Calculated properties

Within EAM (force field), orthorhombic FePt6 [Immm] is found to have a mean atomic volume of 14.4 Å^3/atom.
Within PET-OMAD-S (machine-learned potential), orthorhombic CuTaV [Cmmm] is found to have a mean atomic volume of 14.0 Å^3/atom.
Within MACE-MPA-0 (machine-learned potential), WPd3 [Fmmm] is found to have a mean atomic volume of 15.2 Å^3/atom.
Within DFT (LDA), monoclinic Cs2MoO2S2 [C2/c] (remark: doubtful: it relaxed to a cell whose proportions differ from the given one's by over 8%) is found to have a mean atomic volume of 25.3 Å^3/atom.